Computed values

Q: What does r2SCAN+U give for orthorhombic Ni3Cr2O8 (space group C2221) (temperature: 300 K)?
A: The size of cubic forces relative to harmonic forces in per cent for classical thermal motion is 17, the percentage contribution of four-phonon processes to the scattering of heat-carrying phonons is 3 and the Wigner coherence term as a percentage of total κ_L is 4.

Task: estimate the r2SCAN meta-GGA result for wurtzite BeSe (space group P63mc) (temperature: 300 K).
Answer: size of cubic forces relative to harmonic forces in per cent for classical thermal motion 16, percentage contribution of four-phonon processes to the scattering of heat-carrying phonons 7 and Wigner coherence term as a percentage of total κ_L 0.00

Task: estimate the r2SCAN+rVV10 result for Ba2S3 (space group I41md) (at 300 K).
Answer: size of cubic forces relative to harmonic forces in per cent for classical thermal motion 21, percentage contribution of four-phonon processes to the scattering of heat-carrying phonons 22 and Wigner coherence term as a percentage of total κ_L 19

Task: estimate the r2SCAN meta-GGA result for alpha-Hf (temperature: 600 K).
Answer: size of cubic forces relative to harmonic forces in per cent for classical thermal motion 20, percentage contribution of four-phonon processes to the scattering of heat-carrying phonons 18 and Wigner coherence term as a percentage of total κ_L 1

Q: What does r2SCAN meta-GGA give for θ-AlF3 (temperature: 300 K)?
A: The size of cubic forces relative to harmonic forces in per cent for classical thermal motion is 15, the percentage contribution of four-phonon processes to the scattering of heat-carrying phonons is 12 and the Wigner coherence term as a percentage of total κ_L is 31.

Task: estimate the r2SCAN+rVV10 result for rhombohedral GeSb2Te4 (space group R3m) (temperature: 300 K).
Answer: size of cubic forces relative to harmonic forces in per cent for classical thermal motion 20, percentage contribution of four-phonon processes to the scattering of heat-carrying phonons 9 and Wigner coherence term as a percentage of total κ_L 12

Q: What does r2SCAN meta-GGA give for monoclinic AgZn3(CO3)4 (space group C2) (temperature: 300 K)?
A: The size of cubic forces relative to harmonic forces in per cent for classical thermal motion is 13, the percentage contribution of four-phonon processes to the scattering of heat-carrying phonons is 10 and the Wigner coherence term as a percentage of total κ_L is 21.

Q: What does r2SCAN meta-GGA give for trigonal K2PtF6 (space group P-3m1) (temperature: 300 K)?
A: The size of cubic forces relative to harmonic forces in per cent for classical thermal motion is 18, the percentage contribution of four-phonon processes to the scattering of heat-carrying phonons is 23 and the Wigner coherence term as a percentage of total κ_L is 21.

Task: estimate the r2SCAN+rVV10 result for monoclinic LaGaTe2 (space group P21/m) (temperature: 300 K).
Answer: size of cubic forces relative to harmonic forces in per cent for classical thermal motion 19, percentage contribution of four-phonon processes to the scattering of heat-carrying phonons 21 and Wigner coherence term as a percentage of total κ_L 15

Q: What does r2SCAN+U+rVV10 give for hexagonal MoBr3 (space group P63/mcm) (temperature: 300 K)?
A: The size of cubic forces relative to harmonic forces in per cent for classical thermal motion is 21, the percentage contribution of four-phonon processes to the scattering of heat-carrying phonons is 27 and the Wigner coherence term as a percentage of total κ_L is 1.

Task: estimate the r2SCAN meta-GGA result for Na2SrP4O12 (space group P4/nbm) (at 600 K).
Answer: size of cubic forces relative to harmonic forces in per cent for classical thermal motion 19, percentage contribution of four-phonon processes to the scattering of heat-carrying phonons 29 and Wigner coherence term as a percentage of total κ_L 40

Task: estimate the r2SCAN+U+rVV10 result for tetragonal VMoO5 (space group P4/n) (temperature: 600 K).
Answer: size of cubic forces relative to harmonic forces in per cent for classical thermal motion 20, percentage contribution of four-phonon processes to the scattering of heat-carrying phonons 15 and Wigner coherence term as a percentage of total κ_L 17

Q: What does r2SCAN+rVV10 give for orthorhombic SbSBr (space group Pnma) (temperature: 300 K)?
A: The size of cubic forces relative to harmonic forces in per cent for classical thermal motion is 16, the percentage contribution of four-phonon processes to the scattering of heat-carrying phonons is 16 and the Wigner coherence term as a percentage of total κ_L is 12.

Q: What does r2SCAN+rVV10 give for rhombohedral Ba4ZrSe6 (space group R-3c) (temperature: 600 K)?
A: The size of cubic forces relative to harmonic forces in per cent for classical thermal motion is 26, the percentage contribution of four-phonon processes to the scattering of heat-carrying phonons is 10 and the Wigner coherence term as a percentage of total κ_L is 30.

Task: estimate the r2SCAN+rVV10 result for monoclinic AuAsO2 (space group C2) (temperature: 300 K).
Answer: size of cubic forces relative to harmonic forces in per cent for classical thermal motion 16, percentage contribution of four-phonon processes to the scattering of heat-carrying phonons 27 and Wigner coherence term as a percentage of total κ_L 6

Q: What does r2SCAN meta-GGA give for monoclinic Zn3Se2S (space group Cc) (temperature: 300 K)?
A: The size of cubic forces relative to harmonic forces in per cent for classical thermal motion is 21 and the percentage contribution of four-phonon processes to the scattering of heat-carrying phonons is 13.